Calculated properties

When BiVO3 (space group P21/c) is calculated with r2SCAN+U, the mean atomic volume is 12 Å³ per atom.
When Sr4BiS2 (space group Cmcm) is calculated with r2SCAN+rVV10, the separation of the two highest valence bands in the VBM spin channel is 0.00 eV.
When cubic intermetallic La12Co6Bi (space group Im-3) is calculated with r2SCAN + SOC, the magneto-crystalline anisotropy energy density K_MCA is 0.14 MJ/m³ and the MAE is 0.079 meV per magnetic atom.
We ran r2SCAN+rVV10 on AuSeO3 (space group P-1) and found that its mean Bader effective charge QB of Au is 0.89 e, its mean Bader effective charge QB of Se is 2.09 e and its mean Bader effective charge QB of O is -0.99 e.
We ran r2SCAN+rVV10 on orthorhombic Sr2ZrSe4 (strontium zirconium selenide) (space group Pbam) and found that its C44 is 29.6 GPa, its C55 is 33.2 GPa and its C66 is 28.9 GPa.
When tetragonal intermetallic BaPtAuZn2 (space group I4mm) is calculated with r2SCAN, the C11 is 102 GPa, the C12 is 40.6 GPa, the C13 is 70.3 GPa, the C33 is 93.3 GPa, the C44 is 26.1 GPa and the C66 is 10.0 GPa.
When CsCaDyCl6 (space group P312) is calculated with HSE06 (remark: 4f levels left out), the computed Eg^dir is 7.06 eV.
When monoclinic Ba2Ru2P2N (space group C2/m) is calculated with r2SCAN, the reflectivity at 450 nm is 41 %, the reflectivity at 550 nm is 41 %, the reflectivity at 633 nm is 44 % and the reflectivity at 650 nm is 44 %.